First-principles data

Q: What does r²SCAN+rVV10 give for a surface Ru atom (bonded to H and 9 Ru, and to Si of the adsorbate; 1.1 Å below the adsorbate-free surface's top heavy atom; one of 4 alike) beside reacted Si2H6 (split into 2 × SiH2 (on O and Ru) and 2 × H (on Ru)) on Ru(0001)-(2×2) with 0.25 ML of O in hcp sites (surface coverage 0.99 nm⁻²) (remark: other products may be lower)?
A: The bond length Ru-H is 1.68 Å, the shortest bond length Ru-Ru is 2.63 Å, the longest bond length Ru-Ru is 2.75 Å and the bond length Ru-Si (to the adsorbate) is 2.42 Å.